Calculated properties

Compound; System; Functional; Remark; Anharmonic wavenumber (Morse estimate) [cm-1]
ZnS(110) (B3 structure) with a partially dissociated H2S layer (1:1 with surface Zn, one-third present as SH + H); "band of the S-H stretch of hydrogen-bonded SH2 bonded to Zn (the lower in wavenumber of 2 such; one mode per cell) at the reacting site after the step S-H* + SiMe3(NMe2) → S-SiMe3* + HNMe2, 1.2 nm² cell"; r2SCAN+rVV10; "the product may have lower forms; rough for a hydrogen-bonded group"; 1570
β-Si3N4(0001) with surface densities of 6.0 nm⁻² for NH2 and 6.0 nm⁻² for NH; band of the symmetric N-H stretch of hydrogen-bonded NH2 bonded to Ru and Si (one mode per cell) at the reacting site after the step Ru(dmbd)(CO)3 → Ru(dmbd)(CO)2* + CO (dmbd = 2,3-dimethylbutadiene), 1.5 nm² cell; r2SCAN+rVV10; "such values missed their lab check in r2SCAN+rVV10; the product may have lower forms; rough for a hydrogen-bonded group"; 3208
OH-terminated amorphous SiO2 (4.1 OH nm⁻²); "band of the O-H stretch of hydrogen-bonded OH bonded to Si (the 2nd highest in wavenumber of 3 such; one mode per cell) at the reacting site before the step O-H* + (O)2Hf(NEtMe)2* → (O)3Hf(NEtMe)* + HNEtMe (earlier: Hf(NEtMe)4 binds at O-H and loses NEtMe as HNEtMe, then the grafted group loses NEtMe as HNEtMe to another O-H), 1.5 nm² cell"; r2SCAN+rVV10; "such values missed their lab check in r2SCAN+rVV10; one small patch, and a learned potential made the glass; rough for a hydrogen-bonded group"; 3384